Simulation summary

| compound | system | functional | remark | computed lowest direct bandgap [eV] |
|---|---|---|---|---|
| ScBiSe2Te | freestanding sheet, two layers, parallel, Te over Sc | LDA | - | 0.427 |
| InSe | freestanding sheet | HSE06 | - | 2.510 |
| BN | freestanding sheet, two layers, turned 180°, N over B | rev-vdW-DF2 | - | 4.675 |
| SnSb2Te4 | freestanding sheet, two layers, turned 180°, Te over Sb | HSE06@PBE | - | 0.592 |
| GeC | sheet, two layers, parallel, C over a hollow | HSE06 | - | 2.448 |
| MoSSe | freestanding sheet, two layers, turned 180°, S over Mo | PBE+D3(BJ) | - | 1.071 |
| GaS | freestanding sheet, two layers, turned 180°, S over S | revPBE+D3(BJ) | - | 2.461 |
| Zn2PBr | freestanding sheet, two layers, turned 180°, Br over Zn | HSE06 | - | 0.944 |
| PtSe2 | freestanding sheet, two layers, parallel, Se over a deeper Se | HSE06 | - | 1.295 |
| WS2 | freestanding sheet, two layers, turned 180°, S over S | r2SCAN+rVV10 | - | 1.981 |
| SnZnSe2 | freestanding sheet, two layers, parallel, Se over Zn | HSE03 | - | 1.325 |
| PtS2 | freestanding sheet, two layers, parallel, S over S | HSE06@PBE | - | 2.256 |
| InTe | freestanding sheet | HSE06 | - | 2.389 |
| Bi2Se2Te | freestanding sheet, two layers, turned 180°, Se over Se | HSE06@PBE | - | 1.625 |
| MoTe2 | sheet, two layers, turned 180°, Te over Te | HSE06@PBE | - | 1.638 |
| In2SeS | freestanding sheet, two layers, turned 180°, Se over S | HSE06@PBE | - | 2.015 |
| Sb2Se3 | freestanding sheet, two layers, turned 180°, Se over a deeper Se | PBE0@PBE | - | 1.011 |
| SnS2 | freestanding sheet, two layers, turned 180°, S over S | LDA (VWN) | - | 1.534 |
| WSTe | sheet, two layers, turned 180°, S over W | PBEsol | doubtful: the gap is so narrow that the bands may be crossed or inverted | 0.427 |
| AsSbSe2Te | freestanding sheet, two layers, turned 180°, Se over Te | HSE03 | - | 0.789 |
| BiSbTe3 | freestanding sheet, two layers, turned 180°, Te over Sb | HSE06 | - | 0.818 |
| CaCl2 | freestanding sheet, two layers, parallel, Cl over Ca | HSE06@PBE | - | 7.290 |
| Sb2Se2Te | sheet, two layers, parallel, Se over Te | HSE06 | - | 0.901 |
| Bi2SeTe2 | sheet, two layers, parallel, Te over Se | r2SCAN | - | 0.940 |
| PbSe | sheet, two layers, turned 180°, Pb over Pb | HSE06@PBE | - | 0.974 |
| WSeTe | freestanding sheet, two layers, turned 180°, Te over a hollow | SCAN | - | 0.836 |
| SnSSe | freestanding sheet | HSE03 | - | 1.931 |
| Bi2Te3 | freestanding sheet, two layers, turned 180°, Te over Te | HSE06 | - | 1.351 |
| MoSTe | sheet, two layers, parallel, S over a hollow | HSEsol | - | 0.710 |
| MoS2 | freestanding sheet, two layers, turned 180°, S over a hollow | optB88-vdW | - | 1.765 |
| GaSe | freestanding sheet, two layers, parallel, Se over Se | rev-vdW-DF2 | - | 1.582 |
| CdBr2 | freestanding sheet | HSEsol | - | 4.471 |